Lu3Ga5 (Pnma) / r²SCAN / volume: 19.6 Å³/atom